First-principles data

Task: estimate the DFT-r2SCAN result for palladium copper antimonide (Pd$_6$Cu$_5$Sb) (Cmmm, No. 65).
Answer: unscreened Drude plasma energy 5.03 eV, lowest bare plasma energy over all polarisations 4.41 eV, plasmonic quality factor −ε$_1$/ε$_2$ at 633 nm 0.36, solar energy absorption of an opaque layer 35 %, luminous transmittance of a 10 nm thick film 26 % and hyperbolic bandwidth 0.00 eV

Q: What does DFT-r2SCAN give for intermetallic La$_3$Ga$_2$ (P4/mbm, No. 127)?
A: The unscreened Drude plasma energy is 3.00 eV, the lowest bare plasma energy over all polarisations is 2.30 eV, the lowest plasmon frequency is 11.60 eV, the plasmonic quality factor −ε$_1$/ε$_2$ at 633 nm is 0.31, the solar energy absorption of an opaque layer is 39 % and the luminous transmittance of a 10 nm thick film is 30 %.

Q: What does DFT-r2SCAN give for Y$_5$As$_4$S (I4/m, No. 87)?
A: The unscreened Drude plasma energy is 3.52 eV, the lowest plasmon frequency is 1.11 eV, the width of the transparent window on the high-energy side of the plasmon is 0.45 eV, the solar energy absorption of an opaque layer is 64 %, the luminous transmittance of a 10 nm thick film is 46 % and the hyperbolic bandwidth is 0.00 eV.

Task: estimate the DFT-r2SCAN result for Ca3Ni6IrB2 (R-3m).
Answer: unscreened Drude plasma energy 2.90 eV, lowest bare plasma energy over all polarisations 2.58 eV, lowest plasmon frequency 9.56 eV, plasmonic quality factor −ε$_1$/ε$_2$ at 633 nm 0.35, solar energy absorption of an opaque layer 41 % and luminous transmittance of a 10 nm thick film 30 %

Q: What does DFT-r2SCAN give for Sc$_3$NSe (Cmcm, No. 63)?
A: The unscreened Drude plasma energy is 3.28 eV, the lowest bare plasma energy over all polarisations is 2.80 eV, the lowest plasmon frequency is 16.44 eV, the plasmonic quality factor −ε$_1$/ε$_2$ at 633 nm is 0.09, the solar energy absorption of an opaque layer is 55 % and the luminous transmittance of a 10 nm thick film is 46 %.

Task: estimate the DFT-r2SCAN result for intermetallic ZnGa$_4$ (P4/mmm, No. 123).
Answer: unscreened Drude plasma energy 8.35 eV, lowest bare plasma energy over all polarisations 7.67 eV, lowest plasmon frequency 13.40 eV, plasmonic quality factor −ε$_1$/ε$_2$ at 633 nm 1.3, solar energy absorption of an opaque layer 17 % and luminous transmittance of a 10 nm thick film 11 %

Task: estimate the DFT-r2SCAN result for Sc2Ru5SiB2 (P4/mbm).
Answer: unscreened Drude plasma energy 3.80 eV, lowest bare plasma energy over all polarisations 2.75 eV, lowest plasmon frequency 22.26 eV, solar energy absorption of an opaque layer 46 %, luminous transmittance of a 10 nm thick film 35 % and hyperbolic bandwidth 0.00 eV

Task: estimate the DFT-r2SCAN result for magnesium ruthenium silicide (MgRu$_2$Si$_2$) (P4/mbm, No. 127).
Answer: unscreened Drude plasma energy 4.63 eV, lowest bare plasma energy over all polarisations 4.53 eV, lowest plasmon frequency 21.11 eV, solar energy absorption of an opaque layer 45 %, luminous transmittance of a 10 nm thick film 34 % and hyperbolic bandwidth 0.00 eV